Simulation summary

Zn5Ag5Sr2 (space group Pmmm, #47), Ba replacing Sr (next to 10 Ag and 8 Zn), 1 in 4 by r2SCAN meta-GGA → density of electronic states g(E) within roughly 0.4 eV on either side of the Fermi level 0.417 states/eV per atom